Computed values

Task: estimate the r²SCAN ΔSCF on r²SCAN+rVV10 geometries result for a surface Cu atom (bonded to H and 9 Cu; 0.1 Å below the adsorbate-free surface's top heavy atom; one of 2 alike) beside the adsorbed product of the step SiH3(NiPr2) → SiH3* + NiPr2* on clean Cu(111) surface (surface coverage 1.14 nm⁻²) (remark: its lab check passed, but had no case like this; the product may have lower forms).
Answer: core-level Cu 2p3/2 binding energy (from the Fermi level, calibrated to one measured line) 932.68 eV, core-level Cu 2p3/2 binding-energy shift (relative to the substrate's own line) -0.12 eV, initial-state part of the Cu 2p3/2 shift (relative to the substrate's own line) -0.30 eV and final-state (screening) part of the Cu 2p3/2 shift (relative to the substrate's own line) 0.18 eV